DFT results

Compound; Space group; System; Theory; Remark; Result
lone Y atom on free-standing trigonal-prismatic (1H) monolayer MoS2 with two O replacing the stacked S pair of one column; -; at the top of the penetration barrier; r2SCAN+rVV10; -; "distance of the atom from the monolayer mid-plane 0.00 Å; QTAIM charge of Y 1.74 e; Y magnetic moment (Hirshfeld) 0.13 Bohr magnetons; total magnetization 1 Bohr magnetons; nearest-neighbour Y–O distance 2.10 Å; nearest-neighbour Y–Mo distance 2.49 Å"
amorphous HfO2 on monolayer WS2; -; "O atom (bonded to 1 H at 0.96 Å and 2 Hf at 2.12 to 2.18 Å; 1.2 Å into the amorphous HfO2 from the interface) in a stack"; r2SCAN ΔSCF on HSE06+D3(BJ) geometries; "atoms' shifts narrowly missed their lab check; one small model of the interface"; EB − ⟨EB⟩ for O 1s (average taken inside the amorphous HfO2) 1.58 eV
β-Si3N4(0001) with 6.0 OH and 6.0 NH per nm², carrying the product of O-H* + Ru(tmm)(CO)3 → O-Ru(CO)3(tmm·H)*; -; reaction Ru(CO)3(tmm·H)* + H2 → Ru(CO)2(tmm·H)(H2)* + CO, slab cell with a surface area of 1.50 nm²; ωB97M-V//r2SCAN+rVV10; "not checked against measurements; the slab has a lower form"; "final-state energy with products adsorbed, relative to reactants at infinite separation 0.36 eV; ΔE, separated reactants → separated products 0.53 eV; by-product desorption energy 0.17 eV"
wurtzite-structure AlN with 12.5% of its cation sites occupied by Sc; -; zero stress, single Al42Sc6N48 SQS, monodomain state; DFT-PBEsol; -; "piezoelectric stress constant e33 1.92 C m⁻²; piezoelectric stress constant e31 -0.69 C m⁻²; piezoelectric stress constant e15 -0.32 C m⁻²; thin-film piezoelectric stress constant e31,f (clamped) -1.51 C m⁻²"
reaction Rh(MeCp)* → Rh* + (MeCp)* on Rh(111); -; -; RPBE//rev-vdW-DF2; DFT didn't follow the whole path; activation energy from the adsorbed reactant 1.64 eV
dissociative electron attachment to gas-phase Se(SiH3)Cl yielding Se(SiH3)⁻ + Cl; -; -; ωB97M-V//ωB97X-D3(BJ); not checked against measurements; 0 K thermochemical limit for the reaction -0.06 eV
gaseous HfCl2; -; name: hafnium dichloride; B2GP-PLYP-D3(BJ)//ωB97X-D3(BJ); spin-contaminated; ΔE_elec(triplet − singlet) 0.38 eV
gaseous MgCl(NHtBu); -; name: (tert-butylamido)chloromagnesium; ωB97M-V//ωB97X-D3(BJ); -; "Mg 3s weight in the excess-electron MO of the relaxed anion 58 %; Cl 3p weight in the excess-electron MO of the relaxed anion 5 %; proportion of the added electron's orbital lying outside the occupied shells of the free atoms at the optimized anion geometry 29 %; r_rms of the extra electron's orbital in the relaxed anion 2.5 Å"
the gas-phase reaction [BMe2F]2 → 2 BMe2F; -; -; ωB97M(2)//PBE0-D3(BJ); "not checked against measurements; the dimer is a loose pair"; ΔH_298K of dissociation 10.6 kJ mol⁻¹
(CH3)2NNH2 adsorbed on Mo(110); -; -; optB88-vdW//rev-vdW-DF2; the same calculation in rev-vdW-DF2 missed its lab check; "E_ads (negative if bound) -1.80 eV; formation energy relative to CH4(g), NH3(g) and H2(g) 1.57 eV"
gaseous MoCpF2; -; name: (cyclopentadienyl)difluoromolybdenum; PBE0-D3(BJ)//ωB97X-D3(BJ); a ground state's spin is unsure; ΔE_elec (doublet − quartet) 0.13 eV
aqueous [Cd(C4H4O6)(H2O)5]; -; "capped trigonal prismatic, singlet, ligand bound by 1 alcohol OH and 1 carboxyl O, protonated at alcohol O and coordinated alcohol O; ligand, in any protonation state: L-tartrate"; B3LYP-D4/C-PCM with no outer waters; -; maximum harmonic vibrational wavenumber 3834 1/cm
H2 adsorbed on Ru(0001) precovered with 1.9 dmbd per nm²; -; 1.59 nm² cell, dmbd: 2,3-dimethylbutadiene; rev-vdW-DF2; "this method missed its lab check on clean surfaces; an adsorbed state may be short-lived; it may split as it lands; the clean surface's cell may differ in width"; change in adsorption energy relative to the clean surface (positive = weaker binding) 0.05 eV
interstitial O in amorphous Ga2O3; -; mean over sites; HSE06 (relaxed in HSE06); "a learned potential made the glass; not checked against measurements, and a related check on crystals missed"; effective correlation energy U -0.79 eV
Ru(NH3)4(H2O)2³⁺ (aq); -; octahedral structure, 2S + 1 = 2; B3LYP-D4/C-PCM with no outer waters; -; "shortest bond length from Ru to ammonia 2.071 Å; longest bond length from Ru to ammonia 2.125 Å; distance between ruthenium and the coordinated water oxygen 2.082 Å"
reaction WHCl2(g) → WHCl(g) + Cl(g); -; -; CCSD(T)//ωB97X-D3(BJ); not checked against measurements; D_0 4.47 eV
amorphous InGaZnO4 of low density (5.53 g/cm³); -; "Zn atom (neighbours O at 1.84, 1.93 and 1.95 Å; nearest metal In at 3.05 Å; 2.24 Å from the defect) at an O vacancy (charge +2; the missing O was bonded to 2 In, 1 Ga and 1 Zn; nearest metals Zn at 2.2 Å, In at 2.5 Å, In at 2.6 Å, Ga at 3.0 Å and Ga at 3.3 Å)"; HSE06 ΔSCF on r2SCAN geometries; "not checked against measurements; a learned potential made the glass; includes a lasting rearrangement of the glass; without the cell's charged background, about 0.2 eV higher per unit of positive charge"; Zn 2p XPS binding energy shift vs. the mean over Zn atoms in the defect-free film 1.06 eV
gas-phase reaction Zr(OMe)3(OiPr) → Zr(OH)(OMe)3 + propene; -; -; ωB97M(2)//PBE0-D3(BJ); not checked against measurements; reaction enthalpy ΔHr at T = 298 K 71.2 kJ mol⁻¹
O on Sb's site in free-standing monolayer antimonene (buckled honeycomb); -; -; r2SCAN+rVV10; -; stable charge state at midgap Fermi level 0.00 e
hydroxylated α-quartz SiO2(0001) (9.7 geminal silanols/nm²); -; "etch step (*O)SiF3 + HCl(g) + H2O(g) → *OH + H2O(g) + SiClF3(g) (HCl breaking the last Si-O back bond, with H2O as the proton's relay; once the site has reacted with 1 HF), 1.44 nm² slab model"; transition-state theory on HSE06-D3(BJ)//r2SCAN+rVV10 with a ωB97M-V cluster correction; "r2SCAN+rVV10 missed its lab check on barriers; a proton is already shared or passed in the adsorbed state; the products lie above the transition state"; "log₁₀ of the surface reaction rate constant k (s⁻¹) from the adsorbed state at 25 °C -11.1; log₁₀ of the surface reaction rate constant k (s⁻¹) from the adsorbed state at 250 °C -1.5; log₁₀ of the surface reaction rate constant k (s⁻¹) from the adsorbed state at 600 °C 3.6"
wurtzite Al0.75Sc0.25N co-doped with Mg (2.08% of cation sites) and Si (2.08% of cation sites); -; unstressed, disorder represented by a single Al34Sc12SiMgN48 quasirandom cell; r2SCAN+rVV10; this method missed its lab check; electromechanical coupling coefficient k_t² 15.1 %
perovskite SrTiO3:Ca (4 Ca_Sr per 8 f.u.); -; one quasi-random cell, (001) film clamped to the lattice of SrVO3, space group Pm, pseudocubic axes a ≤ b; DFT (LDA); "not checked against measurements; the perovskite cell's tilts and polarity may come from its cation order; for one orientation of the dopants"; "mean angle subtended at a shared anion by adjacent octahedral cations 159.7 degrees; largest deviation of α, β or γ from 90° 0.1 degrees"
gaseous Sc(SiMe3)Cl; -; name: chloro(trimethylsilyl)scandium; ωB97M-V//ωB97X-D3(BJ); "not checked against measurements; a ground state's spin is unsure; spin-contaminated"; AEA 1.11 eV
polar orthorhombic (Pca21) Hf0.5Zr0.5O2 with Sr on 3.12% of the cation sites and compensating vacancies on 1.56% of the O sites; -; (111) film at +3% biaxial strain, one quasi-random Zr16Hf15SrO63 cell, single domain, axis 1 the long one and 3 along the polarization as counted from fluorite; DFT (r2SCAN); not checked against measurements; "piezoelectric stress constant e31 -4.01 C m⁻²; piezoelectric stress constant e32 -2.70 C m⁻²; piezoelectric stress constant e15 -0.63 C m⁻²; piezoelectric stress constant e24 0.63 C m⁻²"
Si(100)-(2×1), with one H on each dimer atom; -; reaction Si-H* + Hf(NEtMe)4 → Si-NEtMe* + HfH(NEtMe)3 (Hf(NEtMe)4 = tetrakis(ethylmethylamido)hafnium), 1.18 nm² cell, gas at 10 Pa; transition-state theory on r2SCAN+rVV10; "this method missed its lab check on sticking probabilities; a higher saddle may lie on the way; an unconfirmed saddle; crowded by its periodic images; from a constrained structure, not a true saddle; with estimated vibrations"; "log10 of net reaction events per site per second at 150 °C, disregarding competing reactions -8.4; log10 of net reaction events per site per second at 250 °C, disregarding competing reactions -7.7; log10 of net reaction events per site per second at 350 °C, disregarding competing reactions -7.2; log10 of net reaction events per site per second at 450 °C, disregarding competing reactions -6.9"
cubic Mo3Si; Pm-3n; isolated [100] nanowire with a diameter of 0.55 nm, made, 8 atoms per unit cell, composition Mo6Si2; DFT (r2SCAN); magnetic here, unlike the bulk, perhaps spuriously; "mean change in bond length after relaxation, relative to the as-cut structure -4.5 %; maximum internuclear distance across the wire 4.0 Å"
polar o-HfO2 with 6.25% of the cations replaced by Y and 1.56% of the O sites left vacant as compensation; -; ε_biax = -1%, (111) film, one Hf30Y2O63 SQS, monodomain, axes: 1 long, 3 along P (P = 0 in fluorite); DFT (r2SCAN); not checked against measurements; piezoelectric strain coefficient d33,f of a clamped thin film, normal to the film plane -2.45 pm/V
monoclinic ZrO2; P21/c; Te on O's site, on the O site with 3 Zr neighbours at a mean 2.09 Å, net spin 1 μB at charge +3 and 0 μB at charge +2, in a metastable form at charge +3; HISS; "it has rearranged away from the named sites; one charge is never the lowest (negative U); the host also self-traps holes; such values missed their lab check"; "classical (Franck-Condon) emission energy for radiative hole capture at charge +2 1.49 eV; vertical photoionization energy for hole emission from charge state +3 3.54 eV"
H/Si(001)-(2×1); -; reaction H* + H* → H2(g) (recombinative desorption) at facing atoms of two dimer rows (Si-H and Ge-H), lateral cell area of 2.36 nm²; transition-state theory on RPBE//r2SCAN+rVV10; "r2SCAN+rVV10 missed its lab check on barriers; the path was followed in a higher electronic state"; "lg(k/s⁻¹) at 400 °C -1.8; lg(k/s⁻¹) at 600 °C 1.7; lg(k/s⁻¹) at 800 °C 3.8; lg(k/s⁻¹) at 1000 °C 5.4"
monoclinic HfO2; P21/c; interstitial Ru, net spin 1 μB at charge +3 and 2 μB at charge +2; HISS; "a lower electronic state was found; the spin is unsure; the host also self-traps holes; such values missed their lab check"; emission linewidth at 0 K for hole capture by the +2 charge state 0.46 eV
Zn/Zr co-substituted GaN in the layered hexagonal phase, kept flat, with cation-site fractions of 4.17% and 4.17%, respectively; -; unstressed, disorder represented by a single Ga44Zn2Zr2N48 quasirandom cell; DFT-PBEsol; not checked against measurements; "a 3.328 Å; lattice constant c 4.725 Å"
disordered RuO2 layer on Ru(0001), with 3.8 OH per nm² (a model of ruthenium's native oxide); -; "tricarbonyl(trimethylenemethane)ruthenium adsorbed on a full inhibitor layer of aniline (bound by aniline + OH* → C6H6N* + H2O; 3.8 per nm²), less one molecule per cell,, cell footprint 1.57 nm², gas pressure set to 10 Pa"; transition-state theory on optB88-vdW//r2SCAN+rVV10; "not checked against measurements; its electronic state is in doubt; one patch of a glass that a learned potential made; with estimated vibrations"; common logarithm of the fraction of sites occupied by the intact molecule at equilibrium at 250 °C, disregarding reactions -3.6